Calculated properties

When the (10-10) surface of Y2Co3Ge in P63/mmc (9.0 Å film) is calculated with r2SCAN, the net moment is 0.60 μB/atom. We ran HSE06 on a (001) film of Nb2Cu (about 9 Å thick, with Cr for the outermost Nb) and found that its net moment is 0.82 μB/atom.